{"compound": "monoclinic HfO2", "space_group": "#14", "system": "As_{Hf}, charge 0, spin 1/2, about C1 symmetry, nucleus: O with 1 As at 1.79 Å and 2 Hf at 2.13 to 2.18 Å, 1.79 Å from the atom with the most spin", "method": "HSE06", "remark": "this charge is never the stable one", "isotropic hyperfine interaction with the oxygen-17 nucleus [MHz]": -28.1, "A_dip(¹⁷O) (A∥ = A_iso + 2A_dip) [MHz]": -16.0, "eQV_zz/h at the ¹⁷O nucleus [MHz]": -6.38, "electric field gradient asymmetry parameter": 0.30, "N↑ − N↓ in the atom's Voronoi cell [electrons]": 0.088, "PAW-sphere s spin population of the atom [electrons]": 0.004}
{"compound": "corundum (Al2O3)", "system": "O_{i}-C_{Al}, charge 0, spin 1/2, about C1 symmetry, nucleus: O with 1 C at 1.32 Å and 2 Al at 1.93 to 1.98 Å, 3.45 Å from the atom with the most spin", "method": "DD-PBE0 on HSE06 geometries", "remark": "this charge is never the stable one", "isotropic hyperfine interaction with the oxygen-17 nucleus [MHz]": -6.29, "A_dip(¹⁷O) (A∥ = A_iso + 2A_dip) [MHz]": -5.84, "N↑ − N↓ in the atom's Voronoi cell [electrons]": 0.028}